Calculated properties

When Mo3WSeS7 (Cm) is calculated with r²SCAN+D3(BJ)-ATM (remark: doubtful: it includes the strain energy of another functional's geometry), the formation enthalpy is -1.01 eV/atom. When TiGa2F8 (C2/m) is calculated with DFT-r2SCAN, the formation enthalpy is -3.03 eV/atom. We ran DFT-r2SCAN on LaNiSnSi (Cmcm) and found that its formation enthalpy is -0.77 eV/atom. When Ba2Pd6GaAl (R-3) is calculated with DFT-PBEsol, the formation enthalpy is -0.59 eV/atom. We ran SCAN+rVV10 on a sheet of Sb2SeTe2 (C2/m) (1 layer) (remark: doubtful: it includes the strain energy of another functional's geometry) and found that its formation enthalpy is -0.09 eV/atom. We ran r²SCAN+rVV10 on Pb2GeBr6 (P-31m) and found that its formation enthalpy is -1.06 eV/atom. When Ni2Cu7 (P-62m) is calculated with DFT-HSE06, the formation enthalpy is 0.11 eV/atom. When In3Ag5 (Amm2) is calculated with DFT-PBEsol, the formation enthalpy is -0.05 eV/atom.